Simulation summary

Formula & Symmetry & Case & Functional & Result \\
\hline
AlB5P6 & Amm2 & under 6 GPa & rev-vdW-DF2 & cell volume per atom 15 Å^3/atom \\
α-quartz germanium oxide & - & - & LDA+U & conduction-band effective mass 0.43 m0 \\